{"compound": "YPt5Sn2", "space_group": "Immm", "method": "DFT-r2SCAN", "stiffness matrix element C11 [GPa]": 196, "stiffness matrix element C12 [GPa]": 99.1, "stiffness matrix element C13 [GPa]": 143, "stiffness matrix element C22 [GPa]": 299, "stiffness matrix element C23 [GPa]": 115, "stiffness matrix element C33 [GPa]": 253}
{"compound": "C17H16N4", "space_group": "Pc, no. 7", "method": "r2SCAN+rVV10", "stiffness matrix element C44 [GPa]": 9.4, "stiffness matrix element C55 [GPa]": 5.5, "stiffness matrix element C66 [GPa]": 3.4, "stiffness matrix element C15 [GPa]": -1.0, "stiffness matrix element C25 [GPa]": 0.9, "stiffness matrix element C35 [GPa]": 1.8}
{"compound": "Tl5I2Br3", "space_group": "C2/m", "method": "r2SCAN+rVV10", "stiffness matrix element C44 [GPa]": 6.1, "stiffness matrix element C55 [GPa]": 8.9, "stiffness matrix element C66 [GPa]": 6.0, "stiffness matrix element C15 [GPa]": -4.1, "stiffness matrix element C25 [GPa]": -4.1, "stiffness matrix element C35 [GPa]": 8.6}
{"compound": "Hf3Ti3GaSb2", "space_group": "P-62m, no. 189", "method": "DFT-r2SCAN", "stiffness matrix element C11 [GPa]": 224, "stiffness matrix element C12 [GPa]": 85.0, "stiffness matrix element C13 [GPa]": 90.8, "stiffness matrix element C33 [GPa]": 180, "stiffness matrix element C44 [GPa]": 83.7}